Simulation summary

Compound	Case	Theory	Remark	¹⁷O QCC (C_Q) [MHz]
low-density a-InGaZnO₄ model with ρ = 5.53 g·cm⁻³	O atom (bonded to 1 In, 1 Ga and 1 Zn; 3.31 Å from the defect) at an O vacancy (charge 0; the missing O was bonded to 1 In, 2 Ga and 1 Zn; nearest metals Zn at 1.5 Å, Ga at 1.7 Å, Ga at 2.3 Å, In at 2.4 Å and Ga at 3.7 Å)	HSE06 on r2SCAN geometries	such values missed their lab check; a learned potential made the glass	5.26